First-principles data

Calculations on Cs2TiO8P2 (space group P2_12_12_1, #19) with DFT (r2SCAN) yield an electron m* (∥ b) of 7.6 m₀ and an electron mass parallel to the a-axis of 9.5 m₀.
With r²SCAN+U, we obtain for CrCmTeO6 (space group P-31c, #163) an in-plane (ab) electron effective mass of 0.50 m₀ and an electron mass parallel to the c-axis of 0.84 m₀.
Calculations on EuPb2I6 (space group R-3m, #166) with r²SCAN+rVV10 yield an in-plane (ab) electron effective mass of 0.29 m₀ and an electron mass parallel to the c-axis of 9.1 m₀.
With DFT (r2SCAN), we obtain for MgKCsF4 (space group I4mm, #107) an in-plane (ab) electron effective mass of 0.58 m₀ and an electron mass parallel to the c-axis of 0.57 m₀.
With r²SCAN+U+rVV10, we obtain for MnCs3Br7 (space group P4/mbm, #127) an in-plane (ab) electron effective mass of 32 m₀ and an electron mass parallel to the c-axis of 1.5 m₀.
With r²SCAN+rVV10, we obtain for C8H12CdCl2N6O6 (space group P-1, #2) an electron effective mass at 17° from [101] of 21 m₀ and an electron effective mass at 7° from [10−1] of 22 m₀.
Calculations on InPb2NaCl8 (space group P2/m, #10) with r²SCAN+rVV10 yield an electron effective mass at 7° from [10−1] of 1.1 m₀, an electron effective mass at 4° from [101] of 1.2 m₀ and an electron m* (∥ b) of 6.0 m₀.
Calculations on ZnLiCl3 (space group Cmc2_1, #36) with r²SCAN+rVV10 yield an electron mass parallel to the a-axis of 0.40 m₀, an electron mass parallel to the c-axis of 0.50 m₀ and an electron m* (∥ b) of 0.61 m₀.
Calculations on MgTlNaCl6 (space group P-31c, #163) with r²SCAN+rVV10 yield an in-plane (ab) electron effective mass of 1.2 m₀ and an electron mass parallel to the c-axis of 2.1 m₀.
Calculations on TaLiTe3O12 (space group P1, #1) with DFT (r2SCAN) yield an electron effective mass at 17° from [011] of 0.63 m₀, an electron effective mass at 14° from [01−1] of 0.80 m₀ and a m_e* (15° from a*) of 1.0 m₀.
With r²SCAN+U+rVV10, we obtain for H3OFeAs2F13 (space group Pnma, #62) an electron mass parallel to the c-axis of 0.82 m₀, an electron mass parallel to the a-axis of 0.83 m₀ and an electron m* (∥ b) of 0.87 m₀.
With DFT (r2SCAN), we obtain for CaPdP2O8 (space group P-3, #147) an in-plane (ab) electron effective mass of 11 m₀ and an electron mass parallel to the c-axis of 11 m₀.
With DFT (r2SCAN), we obtain for PuCe2Sb2N2 (space group C2/m, #12) an electron m* (∥ b) of 5.4 m₀, an electron effective mass along a direction 16° from [001] of 8.6 m₀ and a m_e* (16° from a*) of 27 m₀.
Calculations on CeK2Te3O12 (space group R-3m, #166) with DFT (r2SCAN) yield an in-plane (ab) electron effective mass of 1.7 m₀ and an electron mass parallel to the c-axis of 1.9 m₀.
Calculations on UGaCl5 (space group C2/c, #15) with r²SCAN+U yield a m_e* along [101] of 44 m₀.
Calculations on NdCaRbCl6 (space group P-31c, #163) with r²SCAN+rVV10 yield an in-plane (ab) electron effective mass of 5.0 m₀ and an electron mass parallel to the c-axis of 18 m₀.
With r²SCAN+rVV10, we obtain for Bi2CuUS6 (space group R3) an in-plane (ab) electron effective mass of 2.5 m₀ and an electron mass parallel to the c-axis of 2.3 m₀.
Calculations on C28H24CoN6O8 (space group P-1) with r²SCAN+rVV10 yield an electron effective mass at 3° from [101] of 8.7 m₀ and an electron effective mass at 12° from [10−1] of 46 m₀.
With DFT (r2SCAN), we obtain for Cu2KCs3F9 (space group P-3m1, #164) an in-plane (ab) electron effective mass of 34 m₀.
With DFT (r2SCAN), we obtain for NaCa2SbO (space group P4/mmm) an in-plane (ab) electron effective mass of 0.49 m₀ and an electron mass parallel to the c-axis of 0.11 m₀.
With r²SCAN+rVV10, we obtain for Ba3SiO (space group Imma) an electron m* (∥ b) of 0.22 m₀, an electron mass parallel to the a-axis of 0.45 m₀ and an electron mass parallel to the c-axis of 0.51 m₀.
With r²SCAN+rVV10, we obtain for C14H32B2CoO18 (space group P-1) an electron effective mass along a direction 2° from [001] of 10 m₀.
Calculations on LuSmS3 (space group Cmcm, #63) with DFT (r2SCAN) yield an electron mass parallel to the a-axis of 0.38 m₀, an electron mass parallel to the c-axis of 0.68 m₀ and an electron m* (∥ b) of 0.72 m₀.
With DFT (r2SCAN), we obtain for Bi7O5F11 (space group C2, #5) an electron m* (∥ b) of 0.70 m₀, an electron m* at 18° relative to the a axis of 0.89 m₀ and an effective electron mass at 18° to the ab-plane normal of 2.7 m₀.